DFT results

1. tetragonal GaIrZr4 (space group I422): vdW-DF-C09 DOS near EF (about ±0.2 eV) 0.914 states/eV per atom
2. cubic RuTa3 (space group Pm-3n): r2SCAN DOS near EF (about ±0.2 eV) 0.605 states/eV per atom, Hill-averaged shear modulus GH 101.3 GPa, Young's modulus E in the Hill approximation 267.0 GPa, C11 464.3 GPa, C12 133.4 GPa, C44 72.15 GPa
3. trigonal Al2InP2Sb (space group P3m1): PBEsol DOS near EF (about ±0.2 eV) 0.158 states/eV per atom, Hill-averaged shear modulus GH 25.74 GPa, Young's modulus E in the Hill approximation 67.87 GPa, C11 95.26 GPa, C12 42.44 GPa, C13 40.61 GPa
4. YPd2Ge2 (space group I4/mmm): WC DOS near EF (about ±0.2 eV) 0.527 states/eV per atom
5. trigonal Pt2LaMgP2 (space group P-3m1): PBEsol DOS near EF (about ±0.2 eV) 0.270 states/eV per atom, Hill-averaged shear modulus GH 35.28 GPa, Young's modulus E in the Hill approximation 95.94 GPa, C11 243.5 GPa, C12 139.9 GPa, C13 67.10 GPa
6. tetragonal NiCrBaAs2 (space group I-4m2), +2.4% biaxial strain in the (100) plane: r2SCAN (remark: doubtful) DOS near EF (about ±0.2 eV) 0.362 states/eV per atom, degree of spin polarisation around EF 95.19 %, maximum spin magnetic moment on a single atom 2.937 μ_B, total energy per atom referenced to zero strain 10.08 meV per atom, average in-plane normal stress (+ tensile, − compressive) 3.066 GPa
7. hexagonal WSnS4 (space group P-6m2): LDA DOS near EF (about ±0.2 eV) 0.088 states/eV per atom
8. tetragonal ordered Hf0.5Zr1.5Cu (space group P4mm): rev-vdW-DF2 DOS near EF (about ±0.2 eV) 0.605 states/eV per atom
9. tetragonal Sn4Ni (space group I4/mmm), +2.4% biaxial strain in the (001) plane, other dimensions held: optB88-vdW DOS near EF (about ±0.2 eV) 0.546 states/eV per atom, total energy per atom referenced to zero strain 11.31 meV per atom, average in-plane normal stress (+ tensile, − compressive) 3.011 GPa
10. hexagonal GaHf2N (space group P6_3/mmc), +1.5% uniaxial strain along [1-100], other dimensions held: PBEsol (remark: doubtful) DOS near EF (about ±0.2 eV) 0.300 states/eV per atom
11. monoclinic Ti2HfScN4 (space group P2/m): MS0 DOS near EF (about ±0.2 eV) 0.346 states/eV per atom
12. alpha-Ti (space group P63/mmc), +2% uniaxial strain along [0001], other dimensions held: HISS DOS near EF (about ±0.2 eV) 0.536 states/eV per atom, average vF 4.415 10⁵ m/s
13. trigonal Hf3S3Se2Te (space group P3m1): HSE06+D3(BJ) DOS near EF (about ±0.2 eV) 0.098 states/eV per atom
14. rhombohedral TiMo2Te6 (space group R-3): mBEEF DOS near EF (about ±0.2 eV) 0.419 states/eV per atom
15. orthorhombic PdO2F (space group C222_1): HSE06 DOS near EF (about ±0.2 eV) 0.416 states/eV per atom
16. tetragonal Ag2BaSi2 (space group I4/mmm), +2% biaxial strain in the (110) plane: PBEsol DOS near EF (about ±0.2 eV) 0.360 states/eV per atom, total energy per atom referenced to zero strain 7.030 meV per atom, average in-plane normal stress (+ tensile, − compressive) 2.643 GPa